DFT results

DD-PBE0 on HSE06 geometries gives the B–Mn complex (B_Si–Mn_i) in diamond cubic Si in Fd-3m (charge +1, spin 5/2, about C3v symmetry, nucleus: Si with 4 Si at 2.35 to 2.36 Å, 4.64 Å from the atom with the most spin, mean of 3 alike) a net spin on the atom (in its Voronoi cell) of 0.011 electrons.